Simulation summary

Crystal; System; Method; Remark; Result
reaction Ni(tmeda)* → Ni(CH3N(CH3)CH2CHN(CH3)CH3)* + H* on Al/Ni-terminated NiAl(110); tmeda: tetramethylethylenediamine; rev-vdW-DF2; the barrier may be too low, as DFT didn't follow the whole path; "TS C···H distance (bond cleavage) 1.57 Å; transition-state imaginary-mode wavenumber with immobile slab atoms, sign dropped 876 cm⁻¹; q_Bader(ads) at the TS -0.26 e; change in forward activation energy on including zero-point energy -0.18 eV"
the reaction cyclo[CH2CH2CH2CHCHCH]* → chd* + H* on Co(0001); chd: 1,3-cyclohexadiene; rev-vdW-DF2; -; "TS C···H distance (bond cleavage) 1.46 Å; transition-state imaginary-mode wavenumber with immobile slab atoms, sign dropped 823 cm⁻¹; q_Bader(ads) at the TS -0.52 e; change in forward activation energy on including zero-point energy -0.16 eV"
Rh(C2H5)F5* → Rh(C2H4)F5* + H* on Rh(111); -; rev-vdW-DF2; further bonds break past the saddle; "TS C···H distance (bond cleavage) 1.65 Å; transition-state imaginary-mode wavenumber with immobile slab atoms, sign dropped 876 cm⁻¹; q_Bader(ads) at the TS -1.24 e; change in forward activation energy on including zero-point energy -0.17 eV"
H atom transfer from adsorbed CH2C(CH)NCH to the Si-terminated CoSi2(111) surface, leaving CHC(CH)NCH*; -; rev-vdW-DF2; -; "TS C···H distance (bond cleavage) 1.68 Å; transition-state imaginary-mode wavenumber with immobile slab atoms, sign dropped 789 cm⁻¹; q_Bader(ads) at the TS -2.08 e; change in forward activation energy on including zero-point energy -0.18 eV"
reaction of adsorbed CH with adsorbed O to form adsorbed OH and adsorbed C on Pt(111); -; rev-vdW-DF2; -; "TS C···H distance (bond cleavage) 1.33 Å; H-O bond length in the transition state (forming bond) 1.34 Å; transition-state imaginary-mode wavenumber with immobile slab atoms, sign dropped 1622 cm⁻¹; q_Bader(ads) at the TS -0.74 e; change in forward activation energy on including zero-point energy -0.14 eV"
the reaction CH3CHC* → CH2CHC* + H* on Ir(111); -; rev-vdW-DF2; -; "TS C···H distance (bond cleavage) 1.49 Å; transition-state imaginary-mode wavenumber with immobile slab atoms, sign dropped 737 cm⁻¹; q_Bader(ads) at the TS -0.28 e; change in forward activation energy on including zero-point energy -0.13 eV"
the reaction CH2CCH* → CHCCH* + H* on Ni/Si-terminated NiSi(111); -; rev-vdW-DF2; -; "TS C···H distance (bond cleavage) 1.67 Å; transition-state imaginary-mode wavenumber with immobile slab atoms, sign dropped 988 cm⁻¹; q_Bader(ads) at the TS -2.42 e; change in forward activation energy on including zero-point energy -0.18 eV"
surface decomposition of HCHO* to HCO* + H* on the Al termination of θ-CuAl2(001); -; rev-vdW-DF2; -; "TS C···H distance (bond cleavage) 2.08 Å; transition-state imaginary-mode wavenumber with immobile slab atoms, sign dropped 378 cm⁻¹; q_Bader(ads) at the TS -1.77 e; change in forward activation energy on including zero-point energy -0.18 eV"
the reaction Sc(CH3CH(CH2)CH3)I2* → Sc(CH3C(CH2)CH3)I2* + H* on Al/Sc-terminated Al3Sc(111); -; rev-vdW-DF2; the barrier may be too low, as DFT didn't follow the whole path; "TS C···H distance (bond cleavage) 1.69 Å; transition-state imaginary-mode wavenumber with immobile slab atoms, sign dropped 648 cm⁻¹; q_Bader(ads) at the TS -0.54 e; change in forward activation energy on including zero-point energy -0.15 eV"
transfer of one hydrogen atom from adsorbed CH3C(C)CH2 to the Mo/N-terminated β-Mo2N(001) surface to leave adsorbed CH2C(C)CH2; -; rev-vdW-DF2; -; "TS C···H distance (bond cleavage) 1.54 Å; transition-state imaginary-mode wavenumber with immobile slab atoms, sign dropped 965 cm⁻¹; q_Bader(ads) at the TS -1.33 e; change in forward activation energy on including zero-point energy -0.14 eV"
surface dissociation step CH3N(CH3)CH2CHN(C)CH3* + * → CH3N(CH2)CH2CHN(C)CH3* + H* on Al/Co-terminated CoAl(110); -; rev-vdW-DF2; -; "TS C···H distance (bond cleavage) 1.48 Å; transition-state imaginary-mode wavenumber with immobile slab atoms, sign dropped 819 cm⁻¹; q_Bader(ads) at the TS -1.16 e; change in forward activation energy on including zero-point energy -0.15 eV"
the reaction C2H2* → CHC* + H* on Si-terminated NbSi2(10-12); -; rev-vdW-DF2; -; "TS C···H distance (bond cleavage) 1.50 Å; transition-state imaginary-mode wavenumber with immobile slab atoms, sign dropped 955 cm⁻¹; q_Bader(ads) at the TS -2.10 e; change in forward activation energy on including zero-point energy -0.16 eV"
the reaction CHCHCHCHCCHC* + O* → CCHCHCHCCHC* + OH* on Ni(111); -; rev-vdW-DF2; -; "TS C···H distance (bond cleavage) 1.41 Å; H-O bond length in the transition state (forming bond) 1.28 Å; transition-state imaginary-mode wavenumber with immobile slab atoms, sign dropped 1610 cm⁻¹; q_Bader(ads) at the TS -1.78 e; change in forward activation energy on including zero-point energy -0.13 eV"
CH2CCH* → CHCCH* + H* on W(110); -; rev-vdW-DF2; -; "TS C···H distance (bond cleavage) 1.42 Å; transition-state imaginary-mode wavenumber with immobile slab atoms, sign dropped 932 cm⁻¹; q_Bader(ads) at the TS -1.75 e; change in forward activation energy on including zero-point energy -0.18 eV"
CH3C(CH)CH2* → CH2C(CH)CH2* + H* on Ru(10-15); -; rev-vdW-DF2; -; "TS C···H distance (bond cleavage) 1.43 Å; transition-state imaginary-mode wavenumber with immobile slab atoms, sign dropped 789 cm⁻¹; q_Bader(ads) at the TS -0.70 e; change in forward activation energy on including zero-point energy -0.16 eV"
Ti(CH3)2* → Ti(CH2)(CH3)* + H* on C49 TiSi2(021) (Si-terminated, a < c < b setting); -; rev-vdW-DF2; the barrier may be far too high, as the path may not begin at the reactant's lowest pose; "TS C···H distance (bond cleavage) 1.59 Å; transition-state imaginary-mode wavenumber with immobile slab atoms, sign dropped 899 cm⁻¹; q_Bader(ads) at the TS -0.31 e; change in forward activation energy on including zero-point energy -0.18 eV"
CH2CH(a) → CH2C(a) + H(a) on the (110) face of CsCl-prototype RuSi terminated by both Ru and Si; -; rev-vdW-DF2; -; "TS C···H distance (bond cleavage) 1.62 Å; transition-state imaginary-mode wavenumber with immobile slab atoms, sign dropped 713 cm⁻¹; q_Bader(ads) at the TS -1.02 e; change in forward activation energy on including zero-point energy -0.11 eV"
CH3C(O)CHO* → CH3C(O)CO* + H* on Cu(111); -; rev-vdW-DF2; -; "TS C···H distance (bond cleavage) 1.81 Å; transition-state imaginary-mode wavenumber with immobile slab atoms, sign dropped 736 cm⁻¹; q_Bader(ads) at the TS -0.81 e; change in forward activation energy on including zero-point energy -0.18 eV"
surface dissociation step CH3NC(CH3)NC* + * → CH2NC(CH3)NC* + H* on Co/Si-terminated CoSi(100); -; rev-vdW-DF2; -; "TS C···H distance (bond cleavage) 1.59 Å; transition-state imaginary-mode wavenumber with immobile slab atoms, sign dropped 718 cm⁻¹; q_Bader(ads) at the TS -0.80 e; change in forward activation energy on including zero-point energy -0.12 eV"
H atom transfer from adsorbed CH3CH(CH2)CH3 to the Al-terminated Al3Ti(110) surface, leaving CH3C(CH2)CH3*; -; rev-vdW-DF2; -; "TS C···H distance (bond cleavage) 1.97 Å; transition-state imaginary-mode wavenumber with immobile slab atoms, sign dropped 263 cm⁻¹; q_Bader(ads) at the TS -0.81 e; change in forward activation energy on including zero-point energy -0.16 eV"
the reaction CCCHCHCC* → CCCHCCC* + H* on Al/Ir-terminated IrAl(110); -; rev-vdW-DF2; a much lower path may exist; "TS C···H distance (bond cleavage) 1.51 Å; transition-state imaginary-mode wavenumber with immobile slab atoms, sign dropped 883 cm⁻¹; q_Bader(ads) at the TS -1.99 e; change in forward activation energy on including zero-point energy -0.19 eV"
the reaction Mo(C6H6)2* → Mo(cyclo[CCHCHCHCHCH])(C6H6)* + H* on Mo(110) precovered with 1.1 C6H6 per nm²; 1.75 nm² cell; rev-vdW-DF2; -; "TS C···H distance (bond cleavage) 1.62 Å; transition-state imaginary-mode wavenumber with immobile slab atoms, sign dropped 1013 cm⁻¹; q_Bader(ads) at the TS -1.12 e; change in forward activation energy on including zero-point energy -0.17 eV"
reaction Mo(C6H6)2* → Mo(cyclo[CCHCHCHCHCH])(C6H6)* + H* on Si-terminated Mo3Si(110); -; rev-vdW-DF2; the barrier may be too low, as DFT didn't follow the whole path; "TS C···H distance (bond cleavage) 1.49 Å; transition-state imaginary-mode wavenumber with immobile slab atoms, sign dropped 559 cm⁻¹; q_Bader(ads) at the TS 0.14 e; change in forward activation energy on including zero-point energy -0.13 eV"
surface dissociation step CH3CH2CH2CH* + * → CH3CH2CH2C* + H* on Al/Rh-terminated RhAl(110); -; rev-vdW-DF2; -; "TS C···H distance (bond cleavage) 1.60 Å; transition-state imaginary-mode wavenumber with immobile slab atoms, sign dropped 689 cm⁻¹; q_Bader(ads) at the TS -0.78 e; change in forward activation energy on including zero-point energy -0.14 eV"